Calculated properties

With PBEsol+U, we obtain for Hg3S2Se (P3m1, #156) (3 GPa) a volume of 25.4 Å^3/atom.